Calculated properties

r2SCAN predicts that K2Na2H4Se3S (space group No. 8) has a mean nearest-neighbor distance d_NN(S) of 1.347 Å and a mean nearest-neighbor distance d_NN(Se) of 1.469 Å.
PET-MAD-S 1.6 (machine-learned potential) gives W2SiGe3 (space group No. 38) (remark: without LO-TO splitting) a highest optical phonon frequency at Γ of 338 cm^-1.
r2SCAN predicts that the point defect V_N[0] in In2CN (space group No. 166) (28-atom cell) has a density of states within about 0.4 eV of the Fermi energy of 0.320 states/eV per atom.
HSE06@PBE predicts that the CdHgZnS3 (11-20) surface (space group No. 156) (4.0 Å film) has a valence band maximum below the vacuum level of 6.58 eV.
PBE gives a two-dimensional crystal of Ti3Te2SSe3 (remark: doubtful: it includes the strain energy of another functional's geometry) an enthalpy of mixing from the two-dimensional end members TiSSe and TiTeSe of the same structure type of 10.43 meV/atom.
r2SCAN predicts that MgCd3Zn2O6 (space group No. 156) has a formation enthalpy of -1.58 eV atom⁻¹.
rVV10 predicts that the point defect V_Ge[0] (site 1 of 4) in Ge4S2SeTe (space group No. 6) (32-atom cell) has a mean outward displacement of first-shell atoms from the defect site of -0.139 Å and a largest displacement of a host atom of 0.211 Å.
r2SCAN+D3(BJ) gives a two-dimensional crystal of Hf2ZrTiS8 (space group No. 10) (3 layers) a valence band maximum below the vacuum level of 6.55 eV.
LDA gives the PbSiO4 (100) surface (space group No. 31) (9.0 Å film) a work function of 7.08 eV.
vdW-DF-cx predicts that the PtPdGeSi (010) surface (space group No. 26) (6.2 Å film) has a density of states within about 0.2 eV of the Fermi energy of 0.507 states/eV per atom.
MACE-MPA-0+D3(BJ) (machine-learned potential) gives Sb4S3Te2Se (space group No. 6) a bulk modulus B_0 of 26 GPa.
PBEsol gives O substituting for N (site 4 of 8) in Ge3Si3N8 (space group Pm) (6.25% O) a net μ_spin per cell of 0.999 Bohr magnetons and a maximum spin magnetic moment on a single atom of 0.304 Bohr magnetons.
PBE predicts that NbV (space group No. 221) has a volume per atom of 15.8 A^3/atom.
PBEsol gives the (10-10) surface of Li5Mg (space group P-62m) (13.7 Å film) an average nearest-neighbour interatomic distance of 3.002 Å, a slab thickness between the outermost nuclei of 12.56 Å and a shortest interatomic distance d_min of 2.964 Å.
PBEsol gives the (100) surface of Al5P3As2 (space group Imm2) (7.9 Å film) an average nearest-neighbour interatomic distance of 2.361 Å, a slab thickness between the outermost nuclei of 6.544 Å and a shortest interatomic distance d_min of 2.329 Å.
revPBE predicts that the 2H-gallium(III) phosphide (10-10) surface (6.7 Å film) has a surface formation energy of 0.53 J m⁻². Measurements on GaP (F-43m) find a surface energy of 0.94 J/m² ((110) face, fracture energy, fracture experiments).
PET-OMat-S (machine-learned potential) predicts that spinel GeNi2O4 has a volume per atom of 10.3 A^3/atom.
PBEsol predicts that a slab model of the (110) surface of indium(III) nitride (about 8 Å thick, with Ga for the outermost In) has a density of states within about 0.2 eV of the Fermi energy of 0.272 states/eV per atom.
LDA gives the sodium lanthanum oxide (11-20) surface (space group No. 166) (7.3 Å film) a theoretical bandgap energy of 2.46 eV.
PBEsol gives the (11-20) surface of gray As (space group R-3m) (5.7 Å film) a work function of 4.79 eV. When As (R-3m) is measured, the work function is 3.75 eV (photoelectric).
HSE06 predicts that a two-dimensional crystal of Pd2TeSe2S (remark: doubtful: it includes the strain energy of another functional's geometry) has an enthalpy of mixing from the two-dimensional end members Pd2TeSe3 and Pd2TeS3 of the same structure type of 10.15 meV/atom.
MACE-MPA-0 (machine-learned potential) predicts that the point defect Ni_Co in β-cobalt (1 in 27) has a ΔE_sub of -0.02 eV.
PBE+D3 gives the HP3-silicon disulfide (110) surface (9.5 Å film) an electron affinity (EA) of 4.33 eV.
PBE gives Ta2NbN3 (space group No. 189) a unit cell dimension a of 5.117 Å, a c-axis lattice parameter of 2.893 Å, a density ρ of 12.58 g/cc, an average nearest-neighbour interatomic distance of 2.231 Å and a shortest interatomic distance d_min of 2.226 Å.